Q: What does DFT-r2SCAN give for YAs (F-43m)?
A: The magnetic moment is 0.00 μB/atom.

Q: What does DFT-r2SCAN give for CdGa₂N₄Si (R3̄)?
A: The magnetic moment is 0.00 μB/atom.